First-principles data

Compound; Symmetry; Functional; Result; experimental value
HfTi2Sn3B2O9N2; P312; DFT-r2SCAN; "crystal density 4.51 g/cm³; E_hull (compound itself excluded from the hull) 65 meV per atom; energy of cohesion 6.16 eV/atom"; -
Hf3N4; C2/c; DFT-r2SCAN; "crystal density 10.71 g/cm³; E_hull (compound itself excluded from the hull) 44 meV per atom; energy of cohesion 7.29 eV/atom"; Hf3N4 (cubic (c-Hf3N4), I-43d): density 13.06 g/cm³
SrCu2Al; R-3m; DFT-r2SCAN; "crystal density 4.75 g/cm³; E_hull (compound itself excluded from the hull) -21 meV per atom; energy of cohesion 3.55 eV/atom; total DOS at the Fermi energy 0.44 per eV per atom"; -
Cs2Pd9Pt4Rh2Te30; P-31m; r2SCAN+rVV10; "crystal density 8.04 g/cm³; E_hull (compound itself excluded from the hull) 26 meV per atom; energy of cohesion 3.69 eV/atom; total DOS at the Fermi energy 0.37 per eV per atom"; -